First-principles data

| Crystal | Symmetry | System | Method | Result |
|---|---|---|---|---|
| ClSbSr4Te2 | I4/mmm | +1.2% biaxial strain in the (100) plane | hybrid DFT (HSE06) | theoretical E_gap 1.83 eV |
| yttrium(III) selenide | P21/m | on the lattice of Bi2Se3 | DFT-PBEsol | mean NN distance 2.807 Å; average distance from the Y site to its 6 nearest neighbors 2.886 Å |